First-principles data

Q: What does DFT-r2SCAN give for HfAl8C7 [R-3m]?
A: The volume is 11.6 Å³/atom.

Task: estimate the DFT-r2SCAN result for Rb2Lu2Ti3O10 [No. 14].
Answer: volume 13.0 Å³/atom

Q: What does r²SCAN+D4 give for Mo4S35 [No. 2]?
A: The volume is 22.0 Å³/atom.

Task: estimate the DFT-r2SCAN result for V4Al2CN [P-3m1].
Answer: volume 11.7 Å³/atom